Calculated properties

Crystal & Symmetry & Theory & Log moment slope with log volume & Hydrostatic bulk modulus [GPa] \\
\hline
barium molybdenum oxide (BaMoO3) & No. 20 & r2SCAN+U & 1.67 & 96.0 \\
Cu2C2N3H2Cl2 & Imma & DFT-r2SCAN & 0.00 & 34.7 \\
intermetallic Ni3Au4 & No. 139 & DFT-r2SCAN & 6.62 & 163 \\
intermetallic V5Cr4Mn & No. 123 & DFT-r2SCAN & 3.76 & 124 \\
yttrium magnesium carbide (Y9Mg3C2) & No. 164 & DFT-r2SCAN & 0.39 & 53.9 \\
Co5RhPt2 & I4mm & DFT-r2SCAN & 0.42 & 222 \\
intermetallic Y2CoIr2 & No. 71 & DFT-r2SCAN & 0.73 & 135 \\
Ti2VSb & P42/mmc & DFT-r2SCAN & 1.84 & 122 \\